We ran RPBE//r2SCAN+rVV10 on the reaction NH3(g) → N(surface) + 3/2 H2(g) on InP(110) + 1.4 N/nm² (adsorbed on the bare surface) (A = 1.47 nm² per surface cell) (remark: r2SCAN+rVV10 missed its lab check on metals; a rebuilt layer, which a real surface needn't reach; this coverage is unstable against its neighbours, or a lower structure was missed) and found that its integral reaction energy at this coverage, averaged from zero coverage is 1.78 eV.

We ran rev-vdW-DF2//r2SCAN+rVV10 on the reaction O(surface) + 2 HCl(g) → 2 Cl(surface) + H2O(g) on initially bare α-MoO3(010), after replacing 3.1 O per nm² by 2 Cl each (1.29 nm² cell) (remark: not checked against measurements; a rebuilt layer, which a real surface needn't reach; the slab may be too thin) and found that its integral reaction energy at this coverage, averaged from zero coverage is -0.03 eV and its ΔE_r averaged over the coverage interval starting at 1.5 nm⁻² and ending at this coverage is -0.39 eV.

We ran rev-vdW-DF2//r2SCAN+rVV10 on the reaction O(g) → O(surface) on O-adsorbed Ir(111) (θ = 7.9 O/nm², initially adsorbate-free surface) (A = 0.76 nm² per surface cell) (remark: r2SCAN+rVV10 missed its lab check) and found that its integral reaction energy at this coverage, averaged from zero coverage is -4.79 eV.

When the reaction H(g) → H(surface) on H-adsorbed Rh(100) (θ = 7.0 H/nm², initially adsorbate-free surface) (A = 1.15 nm² per surface cell) is calculated with rev-vdW-DF2//r2SCAN+rVV10 (remark: r2SCAN+rVV10 missed its lab check), the integral reaction energy at this coverage, averaged from zero coverage is -2.95 eV.

We ran rev-vdW-DF2//r2SCAN+rVV10 on the reaction H(surface) + HBr(g) → Br(surface) + H2(g) on germanium (100)-(2×1) with a single hydrogen on each dimer atom, after 3.1 H per nm² are replaced by bromine (A = 1.28 nm² per surface cell) (remark: r2SCAN+rVV10 missed its lab check on metals) and found that its integral reaction energy at this coverage, averaged from zero coverage is -0.89 eV and its ΔE_r averaged over the coverage interval starting at 1.6 nm⁻² and ending at this coverage is -0.86 eV.

We ran HSE06//r2SCAN+rVV10 on the reaction HF(g) → HF(surface, split or whole) on β-Si3N4(10-10) with 4.5 NH2 and 4.5 NH per nm², after adsorbing 4.5 HF per nm² (1.32 nm² cell) (remark: not checked against measurements) and found that its integral reaction energy at this coverage, averaged from zero coverage is -1.34 eV and its ΔE_r averaged over the coverage interval starting at 3.0 nm⁻² and ending at this coverage is -1.28 eV.

When the reaction Br(g) → Br(surface) on restructured C54 TiSi2(001) with 3.8 Br nm⁻² adsorbed on the initially bare surface (A = 1.57 nm² per surface cell) is calculated with rev-vdW-DF2//r2SCAN+rVV10 (remark: not checked against measurements; a rebuilt layer, which a real surface needn't reach), the integral reaction energy at this coverage, averaged from zero coverage is -3.60 eV.

When the reaction O(surface) + H2S(g) → S(surface) + H2O(g) on initially bare amorphous Al2O3, after replacing 0.9 O per nm² by S (1.11 nm² cell) is calculated with RPBE//r2SCAN+rVV10 (remark: not checked against measurements; one patch of a glass that a learned potential made), the integral reaction energy at this coverage, averaged from zero coverage is 0.19 eV.

We ran r2SCAN+rVV10 on the reaction HCl(g) → Cl(surface) + 1/2 H2(g) on ZrN(100) + 7.2 Cl/nm² (adsorbed on the bare surface) (A = 0.84 nm² per surface cell) (remark: not checked against measurements) and found that its integral reaction energy at this coverage, averaged from zero coverage is -2.13 eV.

We ran HSE06//r2SCAN+rVV10 on the reaction H(surface) + 1/2 I2(g) → I(surface) + 1/2 H2(g) on H-covered 4H-SiC(000-1) face (H:C = 1:1 in the top layer) after 9.2 H per nm² are replaced by I (A = 0.98 nm² per surface cell) (remark: r2SCAN+rVV10 missed its lab check on metals; on the hexagonally stacked one of this polytype's two terraces; this coverage is unstable against its neighbours, or a lower structure was missed) and found that its integral reaction energy at this coverage, averaged from zero coverage is 1.97 eV.

When the reaction O(surface) + 2 HBr(g) → 2 Br(surface) + H2O(g) on surface obtained from the bare (111) face of bixbyite-structured Y2O3 by exchanging 6.2 O per nm² for 2 Br apiece (A = 1.94 nm² per surface cell) is calculated with (RPA+rSE)@PBEsol//r2SCAN+rVV10 (remark: not checked against measurements; a rebuilt layer, which a real surface needn't reach; rSE may overbind here), the integral reaction energy at this coverage, averaged from zero coverage is -1.95 eV.

We ran rev-vdW-DF2//r2SCAN+rVV10 on the reaction 1/2 F2(g) → F(surface) on F-adsorbed Nb(110) (θ = 13.0 F/nm², initially adsorbate-free surface) (A = 0.92 nm² per surface cell) (remark: r2SCAN+rVV10 missed its lab check) and found that its integral reaction energy at this coverage, averaged from zero coverage is -4.75 eV and its ΔE_r averaged over the coverage interval starting at 9.8 nm⁻² and ending at this coverage is -4.74 eV.

We ran rev-vdW-DF2//r2SCAN+rVV10 on the reaction Br(g) → Br(surface) on initially bare Ag(111), after adsorbing 10.4 Br per nm² (0.86 nm² cell) (remark: r2SCAN+rVV10 missed its lab check; a rebuilt layer, which a real surface needn't reach) and found that its integral reaction energy at this coverage, averaged from zero coverage is -2.42 eV.

We ran r2SCAN+rVV10 on the reaction 1/2 Br2(g) → Br(surface) on Br-adsorbed Al(100) (θ = 3.1 Br/nm², initially adsorbate-free surface) (A = 1.27 nm² per surface cell) (remark: this method missed its lab check; a rebuilt layer, which a real surface needn't reach) and found that its integral reaction energy at this coverage, averaged from zero coverage is -2.04 eV and its ΔE_r averaged over the coverage interval starting at 0.8 nm⁻² and ending at this coverage is -2.10 eV.

We ran HSE06//r2SCAN+rVV10 on the reaction HF(g) → HF(surface, split or whole) on initially bare monoclinic WO3(001), after adsorbing 5.5 HF per nm² (1.08 nm² cell) (remark: not checked against measurements) and found that its integral reaction energy at this coverage, averaged from zero coverage is -0.67 eV and its ΔE_r averaged over the coverage interval starting at 3.7 nm⁻² and ending at this coverage is -0.78 eV.

We ran HSE06//r2SCAN+rVV10 on the reaction OH(surface) + HBr(g) → Br(surface) + H2O(g) on (10-10) surface of GaN, capped with one OH per top-layer Ga and one H per top-layer N, in which 6.1 OH per nm² have been replaced by Br (A = 0.99 nm² per surface cell) (remark: not checked against measurements) and found that its integral reaction energy at this coverage, averaged from zero coverage is -0.37 eV and its ΔE_r averaged over the coverage interval starting at 4.1 nm⁻² and ending at this coverage is -0.10 eV.

We ran rev-vdW-DF2//r2SCAN+rVV10 on the reaction O(surface) + 2 HF(g) → 2 F(surface) + H2O(g) on fluorinated anatase TiO2(101) slab with 5.2 terminal F nm⁻² and 5.2 bridging F nm⁻², in which 1.7 O nm⁻² have been exchanged, each for 2 F (A = 1.16 nm² per surface cell) (remark: not checked against measurements; a rebuilt layer, which a real surface needn't reach) and found that its integral reaction energy at this coverage, averaged from zero coverage is -0.63 eV and its ΔE_r averaged over the coverage interval starting at 0.9 nm⁻² and ending at this coverage is -1.06 eV.

When the reaction O(surface) + 2 HF(g) → 2 F(surface) + H2O(g) on rearranged form of bare β-Ga2O3(010), after replacing 7.3 O per nm² by 2 F each (1.37 nm² cell) is calculated with HSE06//r2SCAN+rVV10 (remark: not checked against measurements; a rebuilt layer, which a real surface needn't reach), the ΔE_r averaged over the coverage interval starting at 5.1 nm⁻² and ending at this coverage is -1.44 eV.

When the reaction O(surface) + F2(g) → 2 F(surface) + 1/2 O2(g) on fluorinated rutile GeO2(110), with 5.6 terminal F and 5.6 bridging F per nm², after replacing 0.9 O per nm² by 2 F each (1.07 nm² cell) is calculated with r2SCAN+rVV10 (remark: not checked against measurements; a rebuilt layer, which a real surface needn't reach; sensitive to the slab's thickness), the integral reaction energy at this coverage, averaged from zero coverage is -3.10 eV.

We ran HSE06//r2SCAN+rVV10 on the reaction HCl(g) → Cl(surface) + 1/2 H2(g) on In0.5Ga0.5As(110) + 4.1 Cl/nm² (adsorbed on the bare surface) (A = 1.46 nm² per surface cell) (remark: r2SCAN+rVV10 missed its lab check on metals; a rebuilt layer, which a real surface needn't reach; the alloy is an ordered stand-in) and found that its integral reaction energy at this coverage, averaged from zero coverage is -0.70 eV.

We ran HSE06//r2SCAN+rVV10 on the reaction H(surface) + HCl(g) → Cl(surface) + H2(g) on diamond(111), with one H on each top C atom, after replacing 9.1 H per nm² by Cl (A = 0.88 nm² per surface cell) (remark: r2SCAN+rVV10 missed its lab check on metals) and found that its integral reaction energy at this coverage, averaged from zero coverage is 1.59 eV and its ΔE_r averaged over the coverage interval starting at 4.6 nm⁻² and ending at this coverage is 2.24 eV.

We ran rev-vdW-DF2//r2SCAN+rVV10 on the reaction O(g) → O(surface) on initially bare NiSi(010), in the setting Pnma, whose b is the shortest axis, after adsorbing 10.6 O per nm² (1.13 nm² cell) (remark: not checked against measurements; a rebuilt layer, which a real surface needn't reach; the starting surface has a lower form) and found that its integral reaction energy at this coverage, averaged from zero coverage is -6.97 eV.

We ran (RPA+rSE)@PBEsol//r2SCAN+rVV10 on the reaction O(surface) + H2S(g) → S(surface) + H2O(g) on initially bare rutile SnO2(110), after replacing 2.3 O per nm² by S (A = 1.29 nm² per surface cell) (remark: not checked against measurements; sensitive to the slab's thickness) and found that its integral reaction energy at this coverage, averaged from zero coverage is -0.36 eV.

We ran RPBE//r2SCAN+rVV10 on the reaction 1/2 Br2(g) → Br(surface) on Br-adsorbed Ru(10-10) (θ = 4.4 Br/nm², initially adsorbate-free surface) (A = 0.92 nm² per surface cell) (remark: r2SCAN+rVV10 missed its lab check; r2SCAN+rVV10's magnetism here may be an artefact) and found that its integral reaction energy at this coverage, averaged from zero coverage is -2.06 eV and its ΔE_r averaged over the coverage interval starting at 2.2 nm⁻² and ending at this coverage is -2.07 eV.